| formula | system | method | remark | upper limit of log10 k∞ (k∞ in s⁻¹) at 200 °C | upper limit of log10 k∞ (k∞ in s⁻¹) at 300 °C | upper limit of log10 k∞ (k∞ in s⁻¹) at 400 °C |
|---|---|---|---|---|---|---|
| gas-phase reaction LaCp2(NEtMe) → LaCp2 + NEtMe | - | a collision-limit estimate on ωB97M-V//PBE0-D3(BJ) | not checked against measurements | -17.7 | -11.0 | -6.4 |
| gas-phase reaction W(PF3)3 → W(PF3)2 + PF3 | - | a collision-limit estimate on PBE0-D3(BJ) | not checked against measurements | -10.8 | -5.3 | -1.4 |
| gas-phase reaction Cr(OAc)3 → Cr(OAc)2 + OAc | - | a collision-limit estimate on CCSD(T)//PBE0-D3(BJ) | not checked against measurements; the program warned about an electronic state | -19.8 | -12.8 | -8.0 |
| the gas-phase reaction CoCp(C4H6) → CoCp + butadiene | C4H6: butadiene | a collision-limit estimate on CCSD(T)//PBE0-D3(BJ) | not checked against measurements; a large T1 diagnostic; the program warned about an electronic state | -13.7 | -7.8 | -3.6 |